DFT results

r²SCAN+rVV10 gives Co3NiSe4S4 (space group C2/m) a formation energy per atom of -0.40 eV atom⁻¹.